Q: What does PBEsol give for CoCuAl2 (space group Pmn21)?
A: The mean atomic volume is 12.2 Å^3/atom.

Q: What does r2SCAN give for the (010) facet of ordered In₀.₅Al₀.₅N (space group No. 33) (t_film = 10.0 Å)?
A: The ionization potential is 5.73 eV.

Task: estimate the PET-OMAD-S (machine-learned potential) result for a two-dimensional crystal of ordered SnS₁.₂₅Se₀.₇₅ (space group No. 8) (1L) (remark: doubtful: it includes the strain energy of another functional's geometry).
Answer: formation enthalpy -0.39 eV/atom

Q: What does PBE give for the (100) facet of rutile vanadium(IV) oxide (space group No. 136) (t_film = 9.1 Å)?
A: The D(E) averaged from about 0.2 eV below to about 0.2 eV above EF is 0.383 states/eV per atom, the spin polarization near the Fermi level is 98.62 % and the maximum local spin moment is 1.334 μB.